Q: What does HSE06 give for rhombohedral Sr2BiTaO6 [R-3]?
A: The computed energy gap is 3.48 eV.